Calculated properties

HSE06 gives LaSb2O4Cl (P4/mmm) a calculated direct band gap of 2.410 eV.
HSE06 gives Sn3As4 (P-43m) (at 2 GPa) a calculated direct band gap of 1.212 eV.
HSE06 gives Pb3ZnSSe3 (Amm2) (at 1 GPa) a calculated direct band gap of 0.823 eV.
GW (G₀W₀@HSE06) gives SiGeO4 (I-4) a calculated direct band gap of 8.850 eV and a median optical transition energy E_med of 16.29 eV.
HSE06 gives Cd5Hg3S7Te (Cm) a calculated direct band gap of 1.181 eV.
DD-r2SCANH predicts that NaAgZnSnS4 (I-4) has a calculated direct band gap of 2.426 eV.
HSE06 gives In4AlAs5 (Cm) a calculated direct band gap of 0.842 eV.
r2SCAN+D3(BJ) gives As2Se3 (Pnma) a calculated direct band gap of 0.968 eV. Experimentally, As2Se3 (phase not stated) has a smallest direct gap of 2.2 eV (single crystal, optical absorption and photoconduction).
HSE06 predicts that Li2PbNb2O7 (I4/mmm) has a calculated direct band gap of 3.645 eV.
HSE06+D3(BJ) predicts that C30H20OS (P-1) has a calculated direct band gap of 2.012 eV.
SCAN0 gives Sr3NbN3 (Cmcm) a calculated direct band gap of 2.723 eV.
HSE06 gives SrPdBr6 (R-3m) (remark: doubtful: it relaxed to a cell whose proportions differ from the given one's by over 8%) a calculated direct band gap of 1.634 eV.
RS-DDH gives CsBaP (F-43m) a calculated direct band gap of 1.780 eV and a median optical transition energy E_med of 4.213 eV.
HSEsol gives ScBiO3 (Cc) (at 5 GPa) a calculated direct band gap of 3.724 eV.
HSE06 predicts that Cs2LiNF6 (Fm-3m) (at 6 GPa) has a calculated direct band gap of 4.368 eV.
HSE06 predicts that RbKSrCr2O8 (R3m) (+1.5% equibiaxial strain in (0001)) has a calculated direct band gap of 4.631 eV, an elastic strain energy of 1.541 meV per atom and an avg. in-plane stress (+ = tension) of 1.019 GPa.